First-principles data

SrNi2GeP (I4mm, #107) was studied in r2SCAN, where its size of the Ni NMR quadrupolar coupling CQ equals 5.95 MHz, its frequency of the uppermost Ni NQR line equals 3.21 MHz, its germanium electric field gradient (Vzz) equals 10.7 ×10²¹ V/m², its η of the EFG at Ge equals 0.00, its size of the Ge NMR quadrupolar coupling CQ equals 50.6 MHz and its frequency of the uppermost Ge NQR line equals 8.43 MHz.